Crystal	Symmetry	observed	Method	Bulk modulus K [GPa]
SnTe	Pm-3m	SnTe (cubic, Fm-3m): bulk modulus 43.3 GPa (single crystal, 250 K, from single-crystal elastic constants)	r2SCAN+rVV10	45
trigonal Ti36GaO18	No. 156	-	DFT-r2SCAN	193